DFT results

Task: estimate the GGA-PBEsol result for KSnF<sub>3</sub> [#148] (remark: without LO-TO splitting).
Answer: ω<sub>max</sub>(Γ) 412 cm-1

Q: What does r²SCAN give for KSe [P-62m]?
A: The cell parameter a is 8.916 Å and the cell length c is 6.054 Å.

Q: What does BEEF-vdW give for Ti<sub>2</sub>Si<sub>3</sub> [#69]?
A: The density of states within about 0.4 eV of the Fermi energy is 0.372 states/eV per atom.

Task: estimate the HSE result for the (001) surface of LaVO4 [I41/a] (8.9 Å film).
Answer: electron affinity 3.24 eV

Q: What does GGA-PBEsol give for a (001) slab of Rb<sub>2</sub>AgPS<sub>4</sub> [#2] (d<sub>slab</sub> = 10.1 Å)?
A: The ionisation energy is 4.04 eV.

Task: estimate the MACE-MPA-0 (machine-learned potential) result for Pt<sub>3</sub>Pd [#194].
Answer: B<sub>0</sub> 206 GPa

Task: estimate the DFT-LDA result for Ta3Cr2Mn [Cmmm] (remark: doubtful: it includes the strain energy of another functional's geometry).
Answer: ΔE<sub>mix</sub> vs. Cmmm Cr<sub>5</sub>Mn and Cmmm Ta<sub>5</sub>Mn -103.0 meV/atom

Q: What does HSE give for P substituting for Se (next to 3 Cu and 1 Hf) in Cu2HfSe2Te [P-1] (1 in 8) (remark: doubtful: it includes the strain energy of another functional's geometry)?
A: The substitution energy is 2.00 eV.

Task: estimate the EV93 result for a (100) slab of In<sub>4</sub>AlAs<sub>2</sub>Sb<sub>3</sub> [#44] (d<sub>slab</sub> = 8.9 Å).
Answer: theoretical E<sub>g</sub>^dir 0.923 eV

Q: What does r²SCAN give for MgZnIn<sub>2</sub>Si<sub>2</sub>N<sub>6</sub> [#1]?
A: The enthalpy of formation is -0.76 eV/atom.

Task: estimate the r²SCAN result for Zn substituting for Mg (14-fold site) in Ca2Mg3Y [P4/mmm] (1 in 12).
Answer: density of states within about 0.4 eV of the Fermi energy 0.830 states/eV per atom

Q: What does HSE give for a neutral Mg-on-Au antisite defect (MgAu) in MgScAu<sub>2</sub> [#225] (relative to the pure elements, supercell of 64 atoms) (remark: doubtful: it includes the strain energy of another functional's geometry)?
A: The energy of formation is 1.25 eV.